DFT results

We ran r²SCAN+rVV10 on the (0001) face of Ru2Co5 (space group R-3m) (14.2 Å thick) and found that its calculated band gap is 0.0 eV.